Computed values

BeCd2S3 in Cmc21
functional: PBEsol
static relative permittivity: 9.4

Al$_{3}$Ni$_{2}$ in Immm
functional: r2SCAN
lattice constant a: 2.800 Å
lattice parameter b: 3.633 Å
c-axis lattice parameter: 12.79 Å
density: 5.065 g/cm^3
nearest-neighbor distance averaged over all atoms: 2.417 Å
shortest bond length from Al to its first coordination sphere: 2.412 Å
measured: Al3Ni2 (P-3m1): density 4.787 g/cm³ (X-ray)

HfSiC$_{2}$ in Pmc2$_{1}$, (001)-plane biaxial strain: -1.2%
functional: HSE06
lattice constant a: 3.299 Å
lattice parameter b: 6.088 Å
c-axis lattice parameter: 4.961 Å
density: 7.686 g/cm^3
nearest-neighbor distance averaged over all atoms: 1.933 Å
shortest bond length from C to its first coordination sphere: 1.843 Å

Cd$_{4}$Zn$_{2}$Se$_{2}$TeS$_{3}$ in P1
functional: HSE06
maximum zone-centre phonon frequency ω$_{max}$ of the modelled cell: 300.3 cm-1
energy of mixing ΔE$_{mix}$ (reference states: Cd$_{2}$ZnSeTe$_{2}$ and Cd$_{2}$ZnSeS$_{2}$, both in space group Cmc21): 11.62 meV/atom

WHf2S2Se4 in C2
functional: r²SCAN+rVV10
frequency of the lowest Γ-point optical mode (negative values denote imaginary frequencies): 66.58 cm-1

La$_{2}$ScInN$_{4}$ in P4/mmm
functional: PET-MAD-S 1.6 (machine-learned potential)
frequency of the lowest Γ-point optical mode (negative values denote imaginary frequencies): -310.3 cm-1

K2VI3F in Immm
functional: r2SCAN
enthalpy of formation: -1.81 eV/atom

HfZrTi$_{2}$S$_{8}$ in P3m1, -3% uniaxial deformation along [11-20]
functional: LDA
E$_{strain}$: 8.012 meV/atom
stress along the uniaxial loading direction (positive for tension): -4.469 GPa